Formula; Space group; Case; Method; Energy of substitution [eV]
triclinic Si5 Sn1; P1; germanium on the silicon site (Ge_Si) (site 8 of 10), on 1 of 30 sublattice sites; r²SCAN; -0.01
rhombohedral Ba2 Ca3 Sr2; R-3m; hafnium on the calcium site (Hf_Ca) (next to 3 Ba, 1 Ca and 4 Sr), on 1 of 12 sublattice sites; r2SCAN+D3(BJ)-ATM; 2.52